First-principles data

crystal; system; method; remark; (0/-1) charge transition level above the Si VBM [eV]
a Si vacancy with added 2 H near the interface of SiO2 on Si(001) (model 3); 3.4 Å into the Si from interface 1; HISS; "one site in one model; the same calculation in HSE06 missed its lab check"; 1.21